Calculated properties

[LC-ωPBE-D3(BJ)/SMD//B3LYP-D4] aqueous Si-O scission with OH⁻ as the etching species (Si(OSiH₃)(OH)₂-OSiH₃ cluster for SiO₂), associative attack at 1 molar etchant, with 6 more water molecules included explicitly (remark: this method missed its lab check; the change with temperature is unreliable): log10 of the Eyring rate per bond in s⁻¹ (80 °C, 1 mol/L of etchant) = 2.5
[ωB97M-V//r2SCAN+rVV10] adsorbed C₂H₆ on clean GaAs(110), coverage 0.74 × 10¹⁴ cm⁻², molecular state (remark: the same calculation in r2SCAN+rVV10 missed its lab check): adsorption energy (negative if bound) = -0.32 eV
[r2SCAN+rVV10] tungsten on the hafnium site near the a-HfO₂/1L-WS₂ interface, z = 2.2 Å into a-HfO₂ (z = 0 at interface 1), bonding neighbors: 7 O (remark: one site in one model; shallow levels aren't counted; its depth differs with its charge): stable charge with the Fermi level at the VBM of monolayer WS2 = 2 e, stable charge with the Fermi level at the CBM of monolayer WS2 = 1 e
[r2SCAN-D4/SMD//B3LYP-D4] scission by aqueous HF₂⁻ of the Ge–N bond in a GeF₃-NHGe(OH)₃ cluster modeling the oxidized surface of germanium nitride, extra explicit waters: 3, etchant: 1 M, mechanism: associative, path: alternative to the lowest found (remark: this method missed its lab check; rough, as a constrained structure stands in for a saddle): Gibbs energy barrier at 25 °C (largest rise from the reactants or any minimum reached first) = 53.7 kJ/mol
[r2SCAN+rVV10] parallel bilayer of MoSi₂N₄ sliding from AbBcBbA BcCaCcB to AbBcBbA CaAbAaC stacking, εxx = εyy = +2%, atomic planes listed from the bottom, A/B/C for anions and a/b/c for cations (remark: not checked against measurements): lattice constant (fixed at the lone layer's with this strain) = 2.949 Å, change in the electrostatic potential step (vacuum above minus below) = -322.6 mV, switchable 2D polarization (half the magnitude of the change in the vertical dipole per area) = 1.428 pC/m, interlayer binding energy = 26.55 meV/Å², sliding barrier = 14.57 meV per unit cell, sliding barrier per area = 1.935 meV/Å²
[r2SCAN ΔSCF] magnesium oxide, boron atom occupying a magnesium lattice site next to a titanium atom occupying a magnesium lattice site, charge +3, atom: Ti with 6 O at 1.92 to 2.08 Å, part of the defect (remark: such values missed their lab check, which had only other elements): core-level Ti 2p binding-energy shift (relative to Ti on Mg's site at charge +2) = 0.10 eV, initial-state part of the Ti 2p shift (relative to Ti on Mg's site at charge +2) = 0.02 eV, final-state (screening) part of the Ti 2p shift (relative to Ti on Mg's site at charge +2) = 0.08 eV
[PBE0-D3(BJ)//ωB97X-D3(BJ)] gas-phase ion-pair formation e⁻ + ZnCl(NMe2) → ZnCl⁻ + NMe2⁺ (rearranged) + e⁻ (remark: not checked against measurements): thermochemical threshold energy at 0 K = 6.50 eV
[r2SCAN+rVV10//rev-vdW-DF2] Al(CH₃)₃* → Al(CH₃)₂* + CH₃* on Ru(101̄5) with 7.4 CH₃/nm² preadsorbed, 1.35 nm² surface supercell (remark: the same calculation in rev-vdW-DF2 missed its lab check on clean surfaces' barriers; a bond is so stretched that an adsorbate may be little more than its pieces; the layer rearranges into a higher form than its reference, and a lower one may exist; an adsorbed state may be short-lived): activation barrier from the adsorbed reactant = 0.33 eV
[rev-vdW-DF2] reaction Si2H6* → 2 SiH3* on Si-terminated CoSi2(111) precovered with 2.7 (Cp) per nm², 1.49 nm² surface supercell (remark: this method missed its lab check on clean surfaces' barriers; the barrier may be far too high, as the path may not begin at the reactant's lowest pose; the layer rearranges into a higher form than its reference, and a lower one may exist; the search may have missed a lower arrangement of the layer; the clean surface's cell may differ in width): energy of the transition state less that on the clean surface, both relative to the gas = 0.85 eV
[r2SCAN+rVV10] near-interface Ge dangling-bond defect backed by one Ge and two Si at SiO₂ on relaxed Si₀.₅Ge₀.₅(001), 0.5 Å into the Si0.5Ge0.5 from interface 2, total charge 0, reaction: Ge-H + NH3 → Ge-NH2 + H2 (remark: one path at one site in one model; an end point may not be fully relaxed; not checked against measurements): reverse barrier = 0.25 eV
[HISS] F on O's site in amorphous InGaZnO4 (cooled at 3 K/ps) (remark: a learned potential made the glass; not checked against measurements; some of the neutral vacancies are shallow in r2SCAN, and may ionise in a larger cell): standard deviation over sites of the Fermi level, counted upwards from the conduction band minimum, at which the ion takes two electrons and parts into a neutral O vacancy and a distant ion (charge +1) = 0.21 eV
[rev-vdW-DF2] CH3N(CH2)CH2CH2N(CH3)CH3 adsorbed on Al/Co-terminated CoAl(110) precovered with 4.4 AlCl per nm², 0.91 nm² cell (remark: this method missed its lab check on clean surfaces): formation energy (against CH4(g), NH3(g) and H2(g)) = 4.94 eV, change in adsorption energy from the clean surface (positive if weaker) = 0.24 eV
[HSEsol] β-gallium(III) oxide, calcium atom occupying a gallium lattice site next to a titanium atom occupying a gallium lattice site, most stable configuration of each charge state (remark: not checked against measurements): relaxation volume (charge 0) = 12.8 Å³, slope of the formation energy with tensile biaxial strain in the (001) plane (charge 0) = -241 meV/%, slope of the formation energy with tensile strain under uniaxial stress along [100] (charge 0) = -53 meV/%
[r2SCAN+rVV10] C₂H₄ on an otherwise clean Ti(0001) surface, coverage 0.84 × 10¹⁴ cm⁻², molecular state (remark: this method missed its lab check; the slab's magnetism is unchecked; the slab's magnetism is probably much exaggerated; at best metastable, as a reacted form is lower in r2SCAN+rVV10): adsorption energy (negative if bound) = -2.33 eV
[r2SCAN + harmonic transition-state theory] missing O atom near the interface of amorphous ZrO₂ with amorphous Al₂O₃, 0.9 Å into the amorphous Al2O3 from interface 1, total charge +2, reaction: H in the O vacancy + H on a nearby anion → the vacancy + H2 (remark: one path at one site in one model; only H's modes are counted; no tunnelling; not checked against measurements): kinetic isotope effect on the forward rate, hydrogen over deuterium (at 125 °C) = 4.0, kinetic isotope effect on the forward rate, hydrogen over deuterium (at 400 °C) = 2.4
[HSE06 on r2SCAN+rVV10 geometries] HfO₂ (polar orthorhombic Pca2₁) doped with Y on 12.5% of the cation sublattice and charge-balanced by vacancies on 3.12% of O sites, εxx = εyy = -2% referred to the polar phase's (001) plane, this phase's own lowest-energy orientation, one SQS realization, Hf₂₈Y₄O₆₂ (remark: not checked against measurements): highest filled level relative to the polar Pca21 film's (aligned at the anions) = -0.11 eV, lowest empty level relative to the polar Pca21 film's (aligned at the anions) = -0.21 eV
[r2SCAN+rVV10] BCl₃ adsorbed on AlN(0001), F-terminated at θ = 3/4 with respect to top Al, coverage 1.00 × 10¹⁴ cm⁻², molecular state (remark: not checked against measurements; the slab has an unscreened polarization field; a bond of the surface opens): adsorption energy (negative if bound) = -2.12 eV
[G0W0@ωB97X-D3(BJ)//ωB97X-D3(BJ)] gaseous CuCp(py), name: (cyclopentadienyl)(pyridine)copper (remark: not checked against measurements): binding energy of occupied level 25 (counted from the highest, with levels of like energy grouped) = 30.0 eV
[HSE06-D3(BJ)//r2SCAN+rVV10] clean m-HfO₂(001), etch step ClF3(g) → ClF (near the surface, with no covalent bond to it) + F (on 1 Hf and 1 O) + F (on 2 Hf) (ClF3 breaking its Cl-F bond), surface unit cell of 1.06 nm² (remark: not checked against measurements; the surface is metastable, as it has a lower form): energy of the same dissociation (from the separated reactants to its lowest product found, which may be bonded otherwise than in the equation) = -2.59 eV
[HSE06] zinc-blende GeSi (space group F4̄3m, #216), phosphorus atom occupying a germanium lattice site next to a phosphorus atom occupying a silicon lattice site, an ordered alloy, charge +1, spin 1/2, about C3v symmetry, nucleus: Si with 4 Ge at 2.39 to 2.40 Å, 3.87 Å from the atom with the most spin, mean of 3 alike (remark: rough, as it's sensitive to the k-mesh; the isotropic part lacks core polarization): principal ²⁹Si hyperfine value (smallest in size) = -18.5 MHz, principal ²⁹Si hyperfine value (middle in size) = -19.4 MHz, principal ²⁹Si hyperfine value (largest in size) = -24.0 MHz
[optB88-vdW//rev-vdW-DF2] reaction Ti(N(CH3)2)2Cl2* → Ti(CH3NCH2)(N(CH3)2)Cl2* + H* on Si-terminated C54-TiSi2(111) precovered with 8.8 Si per nm², 1.36 nm² surface supercell (remark: the same calculation in rev-vdW-DF2 missed its lab check on clean surfaces' barriers; it binds differently on the clean surface): energy of the transition state less that on the clean surface, both relative to the gas = 0.43 eV
[LAK on r2SCAN geometries] amorphous oxide with a metal composition of In:Ga:Zn = 2:1:2, O atom (bonded to 1 Ga and 2 Zn; 2.87 Å from the defect) at two interstitial H from a split H2 (charge 0; as one H on metal and a hydroxyl; the metals nearest to either H are Zn at 1.6 Å, In at 2.7 Å, In at 2.8 Å, Zn at 2.8 Å and In at 3.1 Å) (remark: such values missed their lab check; a learned potential made the glass): quadrupole coupling C_Q of ¹⁷O = 4.25 MHz
[r2SCAN ΔSCF on r2SCAN+rVV10 geometries] clean InP(110), C atom (in CH3; bonded to 3 H, and to In of the surface) of the adsorbed product of the step AlMe3 → AlMe2* + Me*, θ = 0.68 nm⁻² (remark: not checked against measurements; the product may have lower forms): core-level C 1s binding-energy shift (relative to C bonded to 3 H and Al in gaseous AlMe3) = -1.62 eV, initial-state part of the C 1s shift (relative to C bonded to 3 H and Al in gaseous AlMe3) = 0.66 eV, final-state (screening) part of the C 1s shift (relative to C bonded to 3 H and Al in gaseous AlMe3) = -2.28 eV
[PBEsol ΔSCF on r2SCAN geometries] rutile germania, fluorine atom occupying an oxygen lattice site next to a silicon atom occupying a germanium lattice site, charge +1, atom: F with 2 Ge at 2.01 Å, 1 Si at 2.10 Å and 5 O at 2.42 to 2.58 Å, part of the defect (remark: such values missed their lab check, which had only other elements): core-level F 1s binding-energy shift (relative to F on O's site at charge +1) = -0.14 eV